Computed values

At the r2SCAN+rVV10 level, cubic NiBi2 [Fm-3m] shows a cell volume per atom of 23.8 A^3/atom.

At the r²SCAN level, rhombohedral Fe3RuO6 [R3] shows a cell volume per atom of 10.1 A^3/atom.